Computed values

We ran HSE06+D3 on Bi2Se2S in R-3m and found that its ΔHf is -0.42 eV/atom.
When chalcopyrite ZnGeP2 in I-42d is calculated with HSE06 with spin-orbit coupling, the n-region electron density-of-states mass mde is 0.95 m_0 and the calculated offset of the lowest direct gap above the band gap is 0.17 eV.
We ran r2SCAN+rVV10 on the yttrium indium telluride YInTe₃ in Ama2 and found that its net spin moment is 0.00 μ_B/atom.
When alpha-ZnCl₂ is calculated with DFT-HSE06, the calculated Eg^dir is 5.66 eV.